Calculated properties

When Sc3Pd4Al (I4/mmm) is calculated with r²SCAN, the field gradient Vzz (Pd) is 3.43 ×10²¹ V/m², the field gradient's asymmetry (Pd) is 0.60, the quadrupole coupling size (Pd) is 54.7 MHz, the highest NQR line (Pd) is 15.5 MHz, the field gradient Vzz (Al) is 0.18 ×10²¹ V/m² and the field gradient's asymmetry (Al) is 0.00. When C4H5N5O4 (Pc, No. 7) is calculated with r2SCAN+rVV10, the formation energy is -0.10 eV/atom. We ran r²SCAN on La3B4 (Immm, No. 71) and found that its bulk modulus is 63 GPa. When C5H6N10O (P-1, No. 2) is calculated with r2SCAN+rVV10, the energy above hull is 375 meV/atom, the cohesive energy is 4.60 eV/atom and the density is 1.84 g/cm³. When CaPdAu2Ga4 (R-3m) is calculated with r²SCAN, the interband ε2 (3 eV) is 7.5 and the interband ε2 (5 eV) is 5.9. We ran r²SCAN on Ca2CuAu (Amm2, No. 38) and found that its permittivity at 633 nm (ε1) is -4.6 and its permittivity at 633 nm (ε2) is 11. When haidingerite (CaHAsO4·H2O) is calculated with r2SCAN+rVV10 shifted to the HSE06 gap, the onset of direct absorption at 1 per μm is 6.52 eV, the computed onset above band gap is 0.24 eV, the onset of direct absorption at 10 per μm is 7.18 eV, the direct absorption at 589 nm is 0.00 per μm and the efficiency of an ideal solar cell 0.5 μm thick by direct absorption is 0.0 %. We ran r2SCAN+rVV10 on C8H11Cl2NPtSe (P-1, No. 2) and found that its formation energy is -0.18 eV/atom. We ran r2SCAN+rVV10 on Rb2LiPbI5 (Cmc21) and found that its nearest neighbours (Li–I) is 2.67 Å, its nearest neighbours (Pb–I) is 3.15 Å and its nearest neighbours (Rb–I) is 3.56 Å. When Hf5Cu3 (P4/mmm) is calculated with r²SCAN, the nearest neighbours (Hf–Cu) is 2.77 Å. We ran r2SCAN shifted to the HSE06 gap on Eu3Gd(PO4)4 (Cm, No. 8) and found that its onset of direct absorption at 1 per μm is 3.28 eV, its computed onset above band gap is 0.01 eV, its onset of direct absorption at 10 per μm is 3.32 eV, its direct absorption at 589 nm is 0.00 per μm and its efficiency of an ideal solar cell 0.5 μm thick by direct absorption is 2.4 %. We ran r2SCAN+rVV10 shifted to the HSE06 gap on CH8CuN2O5P2 (C2/c, No. 15) and found that its onset of direct absorption at 1 per μm is 4.20 eV, its computed onset above band gap is 0.16 eV, its onset of direct absorption at 10 per μm is 6.13 eV, its direct absorption at 589 nm is 0.00 per μm and its efficiency of an ideal solar cell 0.5 μm thick by direct absorption is 0.0 %.